## Na<sub>4</sub>Lu<sub>3</sub>FeO<sub>8</sub> (space group C2/m)
r²SCAN+U results
largest atomic moment: 4.01 μB
magnetisation: 0.00 T
lead of parallel spins over the best other order: -3 meV per magnetic atom

## HgCd(CN)<sub>4</sub> (space group P-43m)
HSE06 results
calculated band gap: 7.47 eV

## MgZn<sub>2</sub>P<sub>2</sub> (space group R3m)
r²SCAN+rVV10 results
formation energy: -0.44 eV per atom

## Dion–Jacobson CsBa<sub>2</sub>Ta<sub>3</sub>O<sub>10</sub>
HSE06 results
calculated least direct gap: 3.86 eV
calculated band gap with spin-orbit coupling: 3.50 eV
density: 7.36 g/cm³
energy above competing phases: -4 meV/atom

## LiAlS2 (space group Pmc21)
HSEsol results
volume: 19.3 Å³ per atom

## Tl4GeTe4 (space group P-421c)
r²SCAN+rVV10 results
volume: 36.9 Å³ per atom

## NaTiF<sub>5</sub> (space group P2<sub>1</sub>/m)
r²SCAN+rVV10 results
formation energy: -3.49 eV per atom

## Gd<sub>3</sub>Au<sub>4</sub>Cd (space group Im-3m)
r2SCAN results
volume: 22.7 Å³ per atom